{"compound": "olivine-type Mg2SiSe4", "method": "G0W0 with the Bethe-Salpeter equation (from r2SCAN)", "computed G0W0+BSE optical gap [eV]": 3.60, "lowest zero-momentum exciton energy EX (G0W0/BSE) [eV]": 3.60, "computed binding energy of the exciton associated with the optical gap [eV]": 0.26}
{"compound": "ilmenite magnesium metastannate", "method": "r2SCAN+rVV10", "crystallographic density Dx [g/cm3]": 5.67, "energy relative to the most stable decomposition products [meV per atom]": 5, "energy of cohesion [eV per atom]": 5.14}
{"compound": "Mn8Ir", "space_group": "I4/mmm, tetragonal", "method": "r2SCAN+DMFT at 600 K with a fixed double counting, paramagnetic, with an assumed rate for phonons", "dc resistivity ρ at T = 600 K (DMFT) [μΩ·cm]": 140, "Seebeck coefficient S at T = 600 K from dynamical mean-field theory [uV/K]": -1}
{"compound": "hafnium germanate", "space_group": "I4_1/a, tetragonal", "method": "r2SCAN+rVV10", "shear modulus [GPa]": 106, "modulus of elasticity [GPa]": 278}
{"compound": "Ir2SnSi", "space_group": "Pmmn, orthorhombic", "method": "DFT-r2SCAN", "enthalpy of formation [eV per atom]": -0.5}
{"compound": "Cs5Bi2Sb2", "space_group": "C2/m, monoclinic", "method": "r2SCAN+rVV10, from the Fermi surface", "directionally averaged Drude plasma energy [eV]": 1.11}
{"compound": "Mo2CoB2", "space_group": "Immm, orthorhombic", "method": "DFT-r2SCAN", "vF (rms) [10⁵ m/s]": 3.55, "unscreened plasma frequency along a [eV]": 4.06, "plasma frequency for light polarized along b [eV]": 4.69, "plasma frequency for light polarized along c [eV]": 3.67}
{"compound": "InAsTe3", "space_group": "P2_1/c, monoclinic", "method": "DFT-HSE06", "volume [Å3/atom]": 37}
{"compound": "NaPbF3", "space_group": "R3c", "system": "(11-20) surface", "method": "DFT-r2SCAN", "specific surface energy [J/m^2]": 0.4}
{"compound": "Y3CrO6", "space_group": "R-3", "system": "(21-34) surface", "method": "DFT-r2SCAN", "specific surface energy [J/m^2]": 1.4}
{"compound": "Ti3Zn2Al2", "space_group": "Cmmm, orthorhombic", "method": "DFT-r2SCAN", "middle principal plasma frequency normalised by the highest": 0.71, "total solar absorptance of a smooth, flat surface [%]": 42, "T_vis (daylight, 200 nm thick film) [%]": 0.00, "quasi-static Q_LSPR (−ε1/ε2) at 555 nm": 0.10, "spectral reflectance at 555 nm [%]": 54, "absolute reflectance anisotropy between polarizations at 555 nm [points]": 3}
{"compound": "MgCu2-type BaRh2", "method": "DFT-r2SCAN", "shear modulus [GPa]": 31, "modulus of elasticity [GPa]": 85}